Computed values

When orthorhombic Ca12MgAg5 (space group Immm) is calculated with r2SCAN, the Ag 4d orbital occupancy per atom is 9.9 and the Ag 4d-band center vs. E_F (occupied states) is -5.09 eV.

We ran r2SCAN+U on Ba2YCo2F11 (space group P32) and found that its Ba 5p orbital occupancy per atom is 5.9, its mean energy of the filled barium 5p states measured from the valence band edge is -10.39 eV, its Y 4d orbital occupancy per atom is 1.0, its mean energy of the filled yttrium 4d states measured from the valence band edge is -4.39 eV, its Co 3d orbital occupancy per atom is 7.1 and its mean energy of the filled cobalt 3d states measured from the valence band edge is -2.28 eV.